Computed values

DFT (PBEsol) predicts that a (11-20) film of MgYPt4Al2 (about 9 Å thick (on the ordered crystal's own axes)) has a unit cell dimension a of 7.428 Å, a b-axis lattice constant of 8.728 Å, an average distance from each atom to its closest neighbor of 2.588 Å and a vertical distance between the top and bottom atoms of 7.215 Å. SCAN+rVV10 predicts that Ca5Pd2Ge [Fmmm] has a D(E) averaged from about 0.4 eV below to about 0.4 eV above EF of 0.492 states/eV per atom.